Computed values

DFT (PBEsol) predicts that the (001) surface plane of BiIrO₄ (P2₁/c) (11.0 Å film) has a work function of 5.2 eV.